ZrNiSi₄ in R3̄m, #166 by PBEsol => volume per atom 15.4 Å³ per atom
BaLaGa₄ in P6/mmm, #191 by r2SCAN => volume per atom 26.3 Å³ per atom